compound & symmetry & functional & shear modulus [GPa] & Young's modulus [GPa] \\
\hline
rubidium niobium oxide RbNbO3 & I-43m & r2SCAN+rVV10 & 45 & 118 \\